Relaxed structures from a DFT study of interstitial V at the perfect screw dislocation in Si (Fd-3m)

They can include metastable forms and reference structures, such as a clean host or a free molecule. Learned potentials proposed many of the starting structures, and made any amorphous part.

The defect in the dipole's cell (Si576V, net moment 5 μB), relaxed in r2SCAN:
577
Lattice="20.3435 -18.8596 1.9249 19.8426 18.8596 -1.9245 0 0 15.3992" pbc="T T T"
Si 28.893 9.819 -0.966
Si 13.29 8.961 -0.653
Si 26.659 9.08 -0.747
Si 24.425 5.97 -0.579
Si 13.283 6.605 -0.609
Si 24.414 13.012 -0.577
Si 17.764 5.879 -0.464
Si 19.981 6.69 -0.468
Si 19.975 9.045 -0.493
Si 15.509 9.772 -0.53
Si 22.197 9.849 -0.547
Si 15.508 12.131 -0.483
Si 22.191 12.207 -0.483
Si 17.725 12.938 -0.425
Si 17.788 3.525 -0.342
Si 17.707 15.293 -0.292
Si 19.916 16.11 -0.283
Si 39.054 0.391 0.022
Si 19.849 18.461 -0.036
Si 5.595 0.443 0.083
Si 28.743 0.542 0.225
Si 13.502 -2.814 0.342
Si 26.529 -2.521 0.446
Si 5.487 2.787 0.362
Si 34.522 3.474 0.389
Si 32.302 2.654 0.506
Si 11.318 -3.702 0.633
Si 7.719 3.507 0.614
Si 11.307 -6.02 0.709
Si 7.715 5.881 0.716
Si 30.021 6.678 0.834
Si 30.026 9.035 0.911
Si 29.129 -8.98 1.009
Si 9.056 -6.683 1.037
Si 29.115 -6.583 1.023
Si 9.941 8.991 1.015
Si 27.769 6.016 1.147
Si 9.936 6.633 1.069
Si 27.755 3.699 1.207
Si 12.171 9.753 1.233
Si 25.548 9.854 1.229
Si 31.359 -5.896 1.272
Si 25.546 12.218 1.298
Si 31.274 -3.53 1.412
Si 6.763 -2.663 1.377
Si 12.204 2.672 1.352
Si 25.526 2.915 1.436
Si 14.412 5.841 1.358
Si 16.633 6.646 1.44
Si 23.32 6.722 1.377
Si 16.63 9.003 1.407
Si 23.317 9.077 1.362
Si 18.849 9.811 1.436
Si 14.393 12.914 1.435
Si 4.545 -3.485 1.502
Si 14.424 3.483 1.488
Si 21.1 5.919 1.463
Si 18.841 12.166 1.491
Si 21.058 12.972 1.468
Si 33.528 -2.795 1.612
Si 10.281 -0.551 1.597
Si 18.909 2.744 1.615
Si 21.117 3.565 1.575
Si 21.029 15.326 1.613
Si 25.408 0.601 1.686
Si 33.455 -0.448 1.847
Si 23.286 -0.337 1.83
Si 16.769 -0.428 1.932
Si 12.402 0.348 1.873
Si 2.195 0.42 1.911
Si 18.97 0.393 1.866
Si 35.687 0.363 1.931
Si 6.674 -0.339 2.029
Si 21.157 -3.536 2.127
Si 23.317 -2.696 2.096
Si 19.156 -16.116 2.185
Si 21.368 -15.3 2.205
Si 16.825 -2.78 2.161
Si 21.35 -12.944 2.333
Si 19.079 -6.7 2.323
Si 21.291 -5.885 2.33
Si 14.616 -3.588 2.275
Si 35.652 2.709 2.268
Si 4.36 3.574 2.288
Si 16.88 -12.218 2.37
Si 23.57 -12.14 2.413
Si 16.873 -9.86 2.417
Si 23.574 -9.78 2.443
Si 19.093 -9.055 2.375
Si 14.632 -5.942 2.408
Si 14.657 -13.023 2.458
Si 25.817 -6.612 2.544
Si 10.152 -2.775 2.502
Si 31.162 3.485 2.545
Si 12.417 -9.086 2.615
Si 25.798 -8.974 2.595
Si 12.418 -6.739 2.621
Si 28.822 0.547 2.741
Si 8.813 2.866 2.661
Si 31.157 5.85 2.684
Si 26.612 -2.531 2.863
Si 8.709 0.56 2.932
Si 28.896 9.831 2.892
Si 7.935 -5.865 3.03
Si 28.054 -5.9 3.023
Si 28.918 2.854 3.036
Si 11.066 5.837 3.067
Si 26.665 6.722 3.135
Si 26.665 9.079 3.133
Si 32.523 -6.755 3.177
Si 7.945 -3.497 3.152
Si 11.063 3.473 3.188
Si 13.289 6.626 3.247
Si 13.288 8.987 3.202
Si 24.434 5.96 3.304
Si 15.511 9.78 3.321
Si 22.191 9.846 3.306
Si 24.408 13.002 3.263
Si 26.704 -0.237 3.441
Si 24.443 3.612 3.4
Si 17.755 5.874 3.386
Si 19.974 6.685 3.383
Si 19.97 9.041 3.357
Si 15.508 12.136 3.368
Si 22.186 12.202 3.366
Si 17.724 12.945 3.428
Si 34.731 -3.588 3.489
Si 30.385 -2.811 3.507
Si 3.394 -2.715 3.485
Si 15.56 2.699 3.468
Si 22.235 2.795 3.519
Si 17.775 3.517 3.507
Si 36.938 -2.778 3.571
Si 17.7 15.301 3.565
Si 19.908 16.113 3.574
Si 3.238 -0.375 3.825
Si 20.083 -0.391 3.816
Si 36.874 -0.425 3.8
Si 15.597 0.357 3.812
Si 22.264 0.446 3.761
Si 39.081 0.391 3.844
Si 19.83 18.464 3.839
Si 28.271 -3.696 3.948
Si 24.634 -3.474 3.922
Si 13.374 -0.46 3.921
Si 5.403 0.437 3.901
Si 32.482 0.358 3.894
Si 22.493 -16.091 4.103
Si 18.028 -15.34 4.141
Si 17.941 -3.564 4.108
Si 20.148 -2.742 4.067
Si 17.972 -5.918 4.243
Si 13.486 -2.804 4.195
Si 30.361 -0.542 4.197
Si 5.471 2.794 4.214
Si 18.008 -12.983 4.274
Si 24.688 -12.933 4.339
Si 20.229 -12.173 4.266
Si 20.226 -9.814 4.302
Si 22.449 -9.006 4.346
Si 15.755 -6.723 4.322
Si 22.441 -6.643 4.283
Si 34.521 3.493 4.254
Si 13.542 -12.238 4.429
Si 15.759 -9.079 4.358
Si 24.663 -5.819 4.378
Si 11.255 -3.526 4.449
Si 32.3 2.686 4.392
Si 26.912 -12.161 4.521
Si 13.542 -9.885 4.494
Si 26.925 -9.809 4.541
Si 11.266 -5.9 4.546
Si 7.657 3.678 4.503
Si 7.675 5.995 4.587
Si 30.024 6.649 4.675
Si 30.022 9.013 4.755
Si 29.186 -9.173 4.858
Si 29.22 -6.859 4.865
Si 9.051 -6.666 4.896
Si 9.939 6.614 4.944
Si 9.965 8.955 4.913
Si 27.809 5.879 5.006
Si 31.445 -6.054 5.116
Si 27.839 3.5 5.082
Si 12.183 9.744 5.123
Si 25.532 9.876 5.078
Si 6.768 -2.695 5.197
Si 12.21 2.646 5.232
Si 14.41 5.829 5.209
Si 23.31 6.724 5.234
Si 23.311 9.078 5.217
Si 25.53 12.229 5.152
Si 31.605 -3.732 5.263
Si 4.548 -3.501 5.34
Si 25.612 2.767 5.279
Si 14.43 3.467 5.343
Si 21.093 5.918 5.315
Si 16.631 6.643 5.292
Si 16.629 9.002 5.258
Si 18.849 9.812 5.286
Si 18.845 12.169 5.341
Si 14.409 12.905 5.306
Si 21.063 12.979 5.319
Si 21.11 3.564 5.427
Si 33.728 -2.807 5.474
V 26.391 -2.109 5.476
Si 25.652 0.414 5.548
Si 8.685 0.53 5.453
Si 18.9 2.745 5.462
Si 21.037 15.335 5.463
Si 6.566 -0.372 5.735
Si 16.77 -0.431 5.736
Si 33.673 -0.444 5.722
Si 23.426 -0.343 5.685
Si 18.957 0.392 5.694
Si 2.194 0.419 5.81
Si 35.835 0.373 5.786
Si 23.631 -2.681 5.949
Si 12.293 0.32 5.867
Si 19.165 -16.118 6.027
Si 21.377 -15.309 6.049
Si 21.372 -3.523 5.976
Si 16.816 -2.781 6.005
Si 14.608 -3.593 6.122
Si 35.681 2.712 6.111
Si 4.356 3.576 6.144
Si 21.355 -12.953 6.18
Si 16.887 -12.205 6.223
Si 19.108 -9.04 6.226
Si 19.102 -6.682 6.176
Si 14.63 -5.947 6.25
Si 21.327 -5.876 6.183
Si 14.665 -13.009 6.32
Si 23.575 -12.152 6.259
Si 16.885 -9.847 6.268
Si 23.571 -9.795 6.286
Si 12.409 -9.089 6.437
Si 25.799 -9.015 6.428
Si 12.408 -6.732 6.423
Si 25.807 -6.649 6.362
Si 28.269 -3.745 6.443
Si 8.82 2.748 6.372
Si 31.129 3.477 6.43
Si 10.156 -2.885 6.494
Si 31.138 5.848 6.545
Si 28.08 -6.049 6.71
Si 30.378 -0.609 6.708
Si 28.891 9.812 6.733
Si 10.261 -0.581 6.775
Si 7.916 -5.861 6.889
Si 11.051 5.819 6.932
Si 26.657 6.717 6.931
Si 7.91 -3.496 7.031
Si 28.92 2.74 7.043
Si 11.031 3.457 7.024
Si 26.657 9.068 6.951
Si 32.54 -6.764 7.086
Si 30.392 -2.919 7.064
Si 24.445 5.905 7.122
Si 13.286 6.595 7.101
Si 13.298 8.948 7.062
Si 24.41 13.014 7.124
Si 24.466 3.537 7.217
Si 17.76 5.882 7.238
Si 19.977 6.692 7.236
Si 19.971 9.048 7.21
Si 15.513 9.768 7.179
Si 22.192 9.856 7.158
Si 15.516 12.125 7.231
Si 22.187 12.213 7.221
Si 3.411 -2.715 7.329
Si 15.574 2.708 7.326
Si 17.73 12.938 7.283
Si 34.78 -3.601 7.394
Si 22.241 2.768 7.351
Si 17.783 3.528 7.36
Si 17.722 15.292 7.435
Si 19.924 16.113 7.433
Si 36.966 -2.778 7.461
Si 20.069 -0.402 7.641
Si 26.704 -0.435 7.585
Si 32.405 0.316 7.599
Si 15.723 0.366 7.649
Si 22.268 0.416 7.58
Si 13.56 -0.451 7.737
Si 3.368 -0.372 7.685
Si 36.878 -0.426 7.702
Si 39.065 0.395 7.72
Si 19.85 18.465 7.668
Si 5.593 0.444 7.783
Si 17.972 -3.561 7.927
Si 20.202 -2.752 7.872
Si 22.488 -16.087 7.964
Si 18.046 -15.329 7.986
Si 24.7 -3.514 7.99
Si 13.49 -2.811 8.041
Si 28.785 0.518 7.972
Si 18.018 -12.977 8.121
Si 20.236 -12.172 8.111
Si 20.23 -9.816 8.15
Si 22.45 -6.658 8.134
Si 17.971 -5.916 8.088
Si 5.484 2.789 8.063
Si 34.528 3.474 8.092
Si 24.69 -12.929 8.199
Si 15.756 -9.078 8.207
Si 22.452 -9.014 8.194
Si 15.75 -6.721 8.17
Si 24.677 -5.865 8.235
Si 26.937 -2.763 8.159
Si 32.31 2.648 8.214
Si 13.527 -12.229 8.282
Si 13.527 -9.864 8.341
Si 11.309 -3.704 8.332
Si 7.716 3.509 8.316
Si 26.905 -12.133 8.418
Si 26.914 -9.783 8.416
Si 11.304 -6.023 8.409
Si 7.711 5.883 8.422
Si 30.015 6.666 8.533
Si 30.022 9.026 8.61
Si 29.167 -9.106 8.704
Si 29.191 -6.762 8.693
Si 9.053 -6.689 8.736
Si 27.764 5.993 8.844
Si 9.931 6.63 8.797
Si 9.936 8.988 8.757
Si 27.753 3.67 8.905
Si 12.171 9.745 8.944
Si 25.547 9.849 8.924
Si 31.393 -5.937 8.964
Si 25.545 12.214 8.995
Si 31.42 -3.563 9.098
Si 6.757 -2.661 9.078
Si 12.201 2.674 9.063
Si 25.574 2.756 9.147
Si 14.412 5.84 9.067
Si 16.632 6.647 9.145
Si 23.326 6.702 9.059
Si 16.629 9.003 9.116
Si 23.32 9.062 9.052
Si 18.847 9.813 9.141
Si 14.388 12.909 9.146
Si 4.539 -3.483 9.204
Si 14.422 3.483 9.192
Si 21.103 5.908 9.157
Si 18.84 12.168 9.2
Si 21.056 12.978 9.173
Si 33.629 -2.807 9.304
Si 10.277 -0.55 9.295
Si 18.911 2.738 9.306
Si 21.123 3.552 9.266
Si 21.031 15.33 9.327
Si 25.506 0.38 9.421
Si 33.486 -0.46 9.545
Si 23.328 -0.387 9.545
Si 16.766 -0.431 9.627
Si 12.396 0.35 9.577
Si 2.197 0.423 9.613
Si 18.969 0.386 9.559
Si 35.706 0.364 9.631
Si 6.671 -0.337 9.73
Si 21.296 -3.54 9.844
Si 16.828 -2.785 9.833
Si 19.161 -16.113 9.884
Si 21.371 -15.299 9.905
Si 23.516 -2.726 9.852
Si 21.35 -12.944 10.033
Si 19.094 -6.697 10.021
Si 21.314 -5.891 10.029
Si 14.616 -3.591 9.958
Si 35.658 2.708 9.969
Si 4.362 3.581 9.99
Si 16.884 -12.216 10.069
Si 23.569 -12.143 10.111
Si 16.879 -9.858 10.116
Si 23.57 -9.785 10.142
Si 19.101 -9.053 10.073
Si 14.631 -5.944 10.104
Si 14.661 -13.023 10.159
Si 25.799 -6.628 10.226
Si 10.144 -2.775 10.199
Si 31.151 3.478 10.249
Si 12.414 -9.092 10.313
Si 25.79 -8.983 10.293
Si 12.416 -6.743 10.319
Si 28.073 -3.527 10.31
Si 8.812 2.868 10.363
Si 31.151 5.845 10.385
Si 28.038 -5.888 10.499
Si 28.79 0.545 10.492
Si 8.707 0.562 10.631
Si 28.893 9.828 10.588
Si 7.933 -5.868 10.728
Si 7.941 -3.498 10.85
Si 28.9 2.856 10.754
Si 11.059 5.849 10.788
Si 26.661 6.716 10.826
Si 26.663 9.073 10.827
Si 32.521 -6.764 10.889
Si 11.059 3.48 10.901
Si 13.28 8.992 10.915
Si 30.261 -2.798 11.001
Si 24.437 5.932 10.977
Si 13.286 6.63 10.955
Si 15.505 9.782 11.029
Si 22.194 9.843 10.994
Si 24.411 13.001 10.961
Si 24.448 3.577 11.061
Si 17.758 5.87 11.083
Si 19.976 6.682 11.076
Si 19.974 9.038 11.054
Si 15.497 12.139 11.081
Si 22.19 12.2 11.061
Si 17.715 12.947 11.135
Si 34.719 -3.595 11.227
Si 3.396 -2.712 11.193
Si 15.561 2.695 11.165
Si 22.235 2.775 11.206
Si 17.776 3.513 11.198
Si 36.927 -2.782 11.296
Si 26.742 -0.358 11.336
Si 17.685 15.303 11.284
Si 19.898 16.114 11.286
Si 3.239 -0.372 11.528
Si 20.081 -0.399 11.504
Si 36.874 -0.427 11.508
Si 15.592 0.353 11.505
Si 22.268 0.425 11.451
Si 39.081 0.39 11.549
Si 19.829 18.465 11.544
Si 13.37 -0.465 11.618
Si 5.404 0.442 11.603
Si 32.491 0.351 11.58
Si 20.126 -2.753 11.716
Si 22.495 -16.087 11.805
Si 18.033 -15.34 11.842
Si 17.925 -3.572 11.773
Si 30.37 -0.559 11.846
Si 17.971 -5.924 11.936
Si 24.632 -3.487 11.864
Si 13.482 -2.808 11.88
Si 5.473 2.801 11.915
Si 18.009 -12.983 11.975
Si 24.689 -12.925 12.042
Si 20.229 -12.175 11.966
Si 20.223 -9.818 12.003
Si 22.446 -9.013 12.049
Si 15.754 -6.728 12.017
Si 22.44 -6.654 11.987
Si 34.517 3.488 11.952
Si 13.538 -12.243 12.128
Si 15.757 -9.084 12.055
Si 24.662 -5.845 12.095
Si 11.252 -3.528 12.141
Si 26.849 -2.662 12.071
Si 32.294 2.68 12.087
Si 26.912 -12.145 12.223
Si 13.539 -9.889 12.192
Si 26.912 -9.789 12.243
Si 11.264 -5.902 12.243
Si 7.659 3.688 12.203
Si 7.672 6.008 12.286
Si 30.019 6.655 12.373
Si 29.137 -9.035 12.537
Si 29.138 -6.67 12.518
Si 30.02 9.017 12.453
Si 9.049 -6.669 12.593
Si 9.917 6.686 12.638
Si 9.917 9.057 12.603
Si 27.801 5.893 12.706
Si 31.398 -6.025 12.794
Si 27.801 3.521 12.787
Si 12.158 9.78 12.818
Si 25.534 9.875 12.773
Si 25.533 12.228 12.849
Si 31.379 -3.708 12.904
Si 6.773 -2.694 12.897
Si 12.215 2.639 12.931
Si 14.413 5.827 12.908
Si 23.309 6.726 12.906
Si 23.312 9.078 12.901
Si 4.555 -3.501 13.041
Si 25.554 2.83 12.995
Si 14.434 3.465 13.042
Si 21.094 5.917 13.006
Si 16.635 6.639 12.99
Si 16.632 8.999 12.957
Si 18.852 9.809 12.983
Si 18.847 12.166 13.038
Si 14.373 12.921 13.004
Si 21.066 12.975 13.015
Si 33.572 -2.812 13.147
Si 21.106 3.563 13.111
Si 8.687 0.531 13.151
Si 25.625 0.499 13.227
Si 18.897 2.743 13.152
Si 21.044 15.332 13.16
Si 33.65 -0.45 13.422
Si 6.569 -0.371 13.433
Si 16.762 -0.434 13.427
Si 23.415 -0.352 13.38
Si 18.947 0.391 13.379
Si 2.194 0.421 13.513
Si 35.818 0.363 13.488
Si 12.296 0.315 13.568
Si 19.166 -16.119 13.73
Si 21.209 -3.533 13.673
Si 16.798 -2.785 13.677
Si 23.393 -2.703 13.656
Si 21.377 -15.308 13.751
Si 14.596 -3.597 13.806
Si 35.673 2.705 13.81
Si 4.359 3.581 13.845
Si 21.355 -12.952 13.881
Si 16.882 -12.211 13.922
Si 19.097 -9.05 13.926
Si 19.088 -6.695 13.876
Si 14.628 -5.95 13.945
Si 21.305 -5.884 13.883
Si 14.66 -13.014 14.019
Si 23.574 -12.147 13.963
Si 16.876 -9.854 13.968
Si 23.566 -9.791 13.994
Si 12.407 -9.089 14.134
Si 25.792 -9.006 14.142
Si 12.406 -6.733 14.12
Si 25.781 -6.643 14.077
Si 8.822 2.752 14.066
Si 31.12 3.484 14.123
Si 27.946 -3.47 14.244
Si 10.163 -2.885 14.194
Si 31.134 5.854 14.241
Si 27.989 -5.838 14.378
Si 30.347 -0.58 14.364
Si 10.262 -0.581 14.475
Si 7.919 -5.861 14.587
Si 11.048 5.833 14.604
Si 26.654 6.734 14.634
Si 7.917 -3.497 14.729
Si 30.204 -2.872 14.745
Si 28.902 2.767 14.733
Si 11.033 3.467 14.709
Si 32.494 -6.725 14.78
Si 24.417 3.631 14.906
Si 3.417 -2.716 15.027
Si 15.579 2.705 15.024
Si 22.218 2.793 15.049
Si 34.672 -3.585 15.079
Si 36.894 -2.778 15.155
Si 20.044 -0.39 15.332
Si 26.568 -0.24 15.264
Si 32.376 0.324 15.289
Si 15.727 0.363 15.348
Si 22.242 0.441 15.257
Si 13.565 -0.456 15.436
Si 3.371 -0.373 15.384
Si 36.862 -0.427 15.405
Si 17.895 -3.564 15.624
Si 24.434 -3.494 15.626
Si 20.086 -2.744 15.564
Si 22.489 -16.085 15.666
Si 18.04 -15.335 15.686
Si 18.013 -12.981 15.822
Si 20.231 -12.175 15.812
Si 22.436 -6.655 15.843
Si 17.957 -5.919 15.787
Si 24.693 -12.922 15.901
Si 20.222 -9.819 15.852
Si 15.75 -9.082 15.907
Si 22.443 -9.013 15.9
Si 15.741 -6.725 15.87
Si 24.655 -5.838 15.947
Si 13.524 -12.228 15.981
Si 13.523 -9.864 16.04
Si 26.91 -12.123 16.12
Si 26.915 -9.77 16.119
